DFT results

CaF6LiNi [C2/c, no. 15] by r2SCAN (remark: the magnetic order is undecided) -> largest atomic moment 0.85 μB, magnetisation 0.00 T, lead of parallel spins over the best other order 0.0 meV per magnetic atom